| crystal | symmetry | theory | remark | energy of mixing from GeSe and GeS in the Pnma structure [meV/atom] |
|---|---|---|---|---|
| ordered GeSe<sub>0.25</sub>S<sub>0.75</sub> | Pm | HSE | doubtful: it includes the strain energy of another functional's geometry | 4.416 |